First-principles data

[DFT (r2SCAN)] Mo₂WIn₃O₁₂ in C2/m, lattice parameters set to Mo₂WAl₃O₁₂ values: mean distance to the nearest neighbour = 1.855 Å, mean distance from the In site to its 6 nearest neighbours = 1.987 Å
[PET-OMat-S (machine-learned potential)] Ba2MgAgAl4 in C2/m, +1.6% uniaxial strain along [010]: volume = 28.8 Å³ per atom
[DFT (r2SCAN)] Ni5O8 in F-43m (remark: doubtful): formation energy = -0.98 eV per atom
[SevenNet-0 (machine-learned potential)] UCu₂ in Cmcm (remark: without LO-TO splitting): highest zone-center phonon frequency = 291 cm⁻¹
[DFT (PBEsol)] ordered Cs₀.₅Na₀.₅Br in P4/nmm, biaxially strained by +1.5% in the (001) plane, cell otherwise fixed: mean electron effective mass = 0.36 electron masses
[vdW-DF-C09] CsIrF₆ in R3̄m, uniaxial strain ∥ [0001]: -0.75%: spin polarisation near the Fermi level = -100 %, largest spin moment on one atom = 1.165 μB
[DFT (PBEsol)] CaRhO in P4₂/mmc (remark: without LO-TO splitting): highest zone-center phonon frequency = 779 cm⁻¹
[mBEEF] C₁₄H₄S₁₂ in P1̄: computed smallest direct gap = 1.565 eV
[rVV10] C16H22Br6F2N2Si in P-1: volume = 11.7 Å³ per atom
[HLE17] Mg2ZrGeO6 in R3: mean electron effective mass = 1.15 electron masses
[DFT (PBEsol)] WNi4 in I4/m, +2.4% uniaxial strain along [110]: density of states within about 0.2 eV of the Fermi level = 0.901 states/eV per atom, energy relative to the unstrained cell = 4.600 meV/atom, uniaxial stress, positive in tension = 5.639 GPa
[PET-OMAD-S (machine-learned potential)] CsKMgPb in P21/m: lowest optical phonon at the zone centre (negative if imaginary) = 30.46 cm⁻¹
[PET-MAD-S 1.6 (machine-learned potential)] Ga₅N₄As in R3m: shear modulus (Hill average) = 71.92 GPa, Young's modulus (Hill average) = 185.4 GPa, elastic constant C11 = 245.1 GPa, elastic constant C12 = 100.9 GPa, elastic constant C13 = 80.50 GPa, elastic constant C33 = 304.9 GPa
[AM05] ordered Cd₀.₇₅Hg₀.₂₅S in R3m, (112̄0) plane strained biaxially by +1%: energy relative to the unstrained cell = 1.472 meV/atom, mean in-plane stress, positive in tension = 0.949 GPa
[DFT (PBEsol)] Ga₃BAs₄ in Cm: transverse speed of sound in a polycrystal = 3.091 km/s, elastic Debye temperature = 373.4 K
[PET-OMAD-S (machine-learned potential)] Ta₂Nb₂MoP₅ in P6̄m2, P6̄m2 configuration, 7% heteroatomic pairs: volume = 15.2 Å³ per atom